- O2* → 2 O* on Cp-precovered Ru(0001) (1.9 Cp/nm²), A = 1.59 nm²: optB88-vdW//rev-vdW-DF2 (remark: the same calculation in rev-vdW-DF2 missed its lab check on clean surfaces' barriers; an adsorbed state may be short-lived; the saddle is mainly another motion than the bond's breaking) barrier height from the adsorbed reactant to the transition state 0.19 eV
- HCOOH* fragmentation step giving HCO* + OH* on an Mo(111) slab: r2SCAN+rVV10//rev-vdW-DF2 (remark: the same calculation in rev-vdW-DF2 missed its lab check) barrier height from the adsorbed reactant to the transition state 0.14 eV, transition-state energy referenced to the vapor-phase reactant -1.84 eV